DFT results

Crystal, Symmetry, Method, Result, measured
monoclinic ICl, P2₁/c, r2SCAN+rVV10, calculated smallest direct gap 2.01 eV, -
stannite Cu2MnSnSe4, I-42m, r²SCAN, density ρ 5.40 g cm⁻³; ΔE vs. competing phases 12 meV/atom; cohesive energy Ec 3.54 eV atom⁻¹, "density 5.42 g/cm³ (tetragonal, X-ray density)"
hexagonal La₃CuGeS₇, P6₃, r²SCAN, low-frequency dielectric constant 15.2, -
orthorhombic K₂PdTe₂, Immm, HSE06, calculated smallest direct gap 1.72 eV, -
K2TlCoO4, P2/c, "a learned potential, which relaxed it where DFT didn't", volume of the structure optimised with an ML potential alone 13.10 Å³/atom; MLFF formation energy at the MLFF-optimized geometry -1.267 eV atom⁻¹; energy above the convex hull after relaxation with a machine-learned potential alone 88 meV/atom, -
hexagonal LiSrSb, P6̄2m, r²SCAN, density of states effective mass of holes mdh 0.389 m₀; vertical energy spacing from the valence band edge to the next band below 0.13 eV, -
NaBO2, Cmc21, "r2SCAN, of the electrons alone, at long wavelengths", refractive index anisotropy (Δn) 0.131; refractive index n 1.474, "NaBO2 (R-3c): refractive index 1.461 (at 589 nm, least principal value)"
monoclinic CaSb₂, P2₁/m, r²SCAN, width of the hyperbolic energy window 0.00 eV; chroma C* 2; CIE 1976 lightness (L*) 79; a* value -1; CIELAB b* 2; minimum ħω_p over polarizations 1.10 eV, -
rhombohedral Bi₂GeSe₄, R3m, HSE06, calculated smallest direct gap 0.46 eV, -
half-Heusler TiNiGe, F4̄3m, r²SCAN, V/N 14.8 Å³/atom, -
tetragonal SrB₂C₂, I4/mcm, r2SCAN+rVV10, formation energy from the elements -0.39 eV atom⁻¹, -
tetragonal Cd₂PI, P4̄2c, r2SCAN with spin-orbit coupling, energy separation between the valence-band maximum and the split-off band in r2SCAN 0.265 eV; spin splitting at the top of the valence band with the r2SCAN meta-GGA 0.000 meV; valence-band-edge Rashba constant calculated with r²SCAN 0.05 eV Å; CB-edge spin splitting Δc from r2SCAN 0.000 meV; r2SCAN Rashba coefficient αR at the CBM 0.02 eV Å, -
KNaGa2Al2, P4mm, PBEsol, electrical resistivity at 300 K 44.2 μΩ·cm, -
KPb2Se2Br, I4/mmm, optB86b-vdW, V/N 31.2 Å³/atom, -
monoclinic Mn₂ZnAs₂, P2/m, r²SCAN, "electron density-of-states effective mass 1.26 m₀; effective electron mass mn* in the direction of lowest mass 0.25 m₀; heaviest principal electron mass 28.92 m₀; energy of the next band above the CBM at the same k-point, relative to the CBM 0.04 eV; density of states effective mass of holes mdh 1.12 m₀; lowest hole effective mass in any crystal direction 0.20 m₀", -
Sr2Mg7As6, P2/m, HSE06, calculated smallest direct gap 1.88 eV, -